## ZrHfO4 (space group P-421m, no. 113)
BLYP results
average volume per atom: 13 A^3/atom

## Ca2N2S (space group C2/c, no. 15)
DFT-LDA results
electronic density of states near the Fermi level (within about 0.2 eV): 0.504 states/eV per atom